{"compound": "lead aluminum telluride (Pb2Al2Te5)", "space_group": "P-3m1", "system": "element: Te", "method": "r2SCAN", "mean screening shift of Te 3d5/2 [eV]": 0.75}
{"compound": "Ge2SeBr2", "space_group": "Pmn21", "method": "r2SCAN+rVV10", "remark": "or more", "hole mass in the heaviest direction [mₑ]": 50}
{"compound": "thallium chloride (TlCl)", "space_group": "Cmcm", "method": "HSE06", "calculated least direct gap [eV]": 3.05, "experiment": "TlCl (CsCl structure, Pm-3m): smallest direct gap = 3.41 eV (4.2 K, X6+ to X6-)"}
{"compound": "SrGa2IBr5", "space_group": "P212121", "method": "HSE06", "calculated least direct gap [eV]": 4.20}